DFT results

Crystal, Symmetry, Theory, O2 mass uptake (step 1) [%]
Cs2PtSe4, C2/m, r2SCAN+rVV10, 3.1
KInSn2S6, C2/m, r2SCAN+rVV10, 5.5
Hg2P2Se6, P-31c, r2SCAN+rVV10, 8.5
DyAu2Si, Pnma, r2SCAN, 2.3
ZnGe2P2, I41/amd, r2SCAN, 35.2
HgGa4P4Se, R3m, r2SCAN, 32.8
CdIn2S4, I-4, r2SCAN+rVV10, 54.4
ZnCo2S4, Pnma, r2SCAN, 20.5
TlGaS2, I4/mcm, r2SCAN+rVV10, 16.6